| Formula | Functional | Remark | Result |
|---|---|---|---|
| a single Co adatom on Ta(110) with Sn in a quarter of its top layer | r2SCAN+rVV10 | not checked against measurements; functionals disagree on its spin; the added element's arrangement is assumed | hopping diffusion barrier in the easiest direction 0.972 eV; barrier for exchange with a surface atom 0.774 eV |
| a single Cu adatom on bare TiN(100) | r2SCAN+rVV10 | this method missed its lab check on barriers; the program warned about an electronic state | hopping diffusion barrier in the easiest direction 0.046 eV |